Computed values

HCHO* → HCO* + H* on Ru(0001) precovered with 1.3 cod nm⁻², 1.59 nm² cell, cod: 1,5-cyclooctadiene; harmonic transition-state theory on rev-vdW-DF2 (remark: this method missed its lab check on clean surfaces' barriers; any barrier to entering the layer is left out); log10(sr) at 300 °C, with sr the reactive sticking coefficient without blocking by the layer 0.0
HCHO* dissociation to HCO* + H* on Br/Mo(110) with 6.2 Br atoms/nm², 1.12 nm² cell; harmonic transition-state theory on optB88-vdW//rev-vdW-DF2 (remark: the same calculation in rev-vdW-DF2 missed its lab check on clean surfaces' barriers; any barrier to entering the layer is left out); log10(sr) at 300 °C, with sr the reactive sticking coefficient without blocking by the layer 0.0
TaBr₅* → TaBr₄* + Br* on I-precovered, Si-terminated TaSi₂(101̄2) (6.5 I/nm²), 1.53 nm² cell; harmonic transition-state theory on rev-vdW-DF2 (remark: this method missed its lab check on clean surfaces' barriers; the surface itself rearranges; the layer rearranges into a higher form than its reference, and a lower one may exist; the search may have missed a lower arrangement of the layer; only an estimate, as no saddle converged; may be too fast, as any rise to the separated fragments isn't counted); log10(sr) at 300 °C, with sr the reactive sticking coefficient without blocking by the layer -13.4
the reaction CH3OH* → CH3O* + H* on Rh(111) precovered with 1.9 acac per nm², 1.57 nm² cell, acac: acetylacetonate; harmonic transition-state theory on rev-vdW-DF2 (remark: this method missed its lab check on clean surfaces' barriers; the barrier may be too high, as the path starts above the reactants' lowest state; any barrier to entering the layer is left out); log10(sr) at 300 °C, with sr the reactive sticking coefficient without blocking by the layer -3.4
reaction Ir(cod)(Cp)* → Ir(cyclo[CCHCHCHCH])(cod)* + H* on Ir(211) precovered with 1.6 (Cp) per nm², 1.82 nm² cell, cod: 1,5-cyclooctadiene; harmonic transition-state theory on rev-vdW-DF2 (remark: this method missed its lab check on clean surfaces' barriers; the barrier may be far too high, as the path may not begin at the reactant's lowest pose; any barrier to entering the layer is left out; may be too fast, as any rise to the separated fragments isn't counted); log10(sr) at 300 °C, with sr the reactive sticking coefficient without blocking by the layer 0.0
splitting of surface-bound SiH₂I₂ into adsorbed SiHI₂ and one hydrogen adatom on the silicon-terminated (112) face of tetragonal MoSi₂ precovered with 5.6 iodine atoms per square nanometer, 1.24 nm² cell; harmonic transition-state theory on RPBE//rev-vdW-DF2 (remark: the barrier may be far too high, as the path may not begin at the reactant's lowest pose; the surface itself rearranges; the layer rearranges into a higher form than its reference, and a lower one may exist; the search may have missed a lower arrangement of the layer); log10(sr) at 300 °C, with sr the reactive sticking coefficient without blocking by the layer -28.1
Si₂Cl₆* → 2 SiCl₃* on Si-terminated NbSi₂(101̄2) with 13.7 nm⁻² of preadsorbed F, 1.53 nm² cell; harmonic transition-state theory on optB88-vdW//rev-vdW-DF2 (remark: the same calculation in rev-vdW-DF2 missed its lab check on clean surfaces' barriers; the barrier may be too high, as the path starts above the reactants' lowest state; the surface itself rearranges; the layer rearranges into a higher form than its reference, and a lower one may exist; may include a further rebuilding of the surface; no saddle, and the path may rise further; may be too fast, as any rise to the separated fragments isn't counted); log10(sr) at 300 °C, with sr the reactive sticking coefficient without blocking by the layer -25.5